Simulation summary

- SnVPt2Se8 (space group P2/m): HSE (remark: doubtful: it includes the strain energy of another functional's geometry) formation energy -0.53 eV atom⁻¹
- tetragonal rubidium magnesium sodium telluride RbMgNaTe₂ (space group I4̄m2, #119): PET-MAD-S 1.6 (machine-learned potential) formation energy -1.18 eV atom⁻¹
- VMn2Ge (space group P4/mmm): GGA-PBEsol formation energy -0.29 eV atom⁻¹
- orthorhombic scandium rhodium silicide ScRhSi (space group Pnma, #62): MACE-MPA-0 (machine-learned potential) formation energy -1.12 eV atom⁻¹